Computed values

crystal	space group	system	theory	energy relative to the unstrained cell [meV/atom]	mean in-plane stress, positive in tension [GPa]
orthorhombic H4Hg2N2BrCl	Pmm2	-1.2% biaxial strain in the (001) plane	PET-OMAD-S (machine-learned potential)	0.663	-0.564